[LDA] PtHfCa4O8 [P2/m] (remark: doubtful: it includes the strain energy of another functional's geometry): mixing enthalpy with respect to Pbam Ca2PtO4 and Pbam Ca2HfO4 = 0.505 meV per atom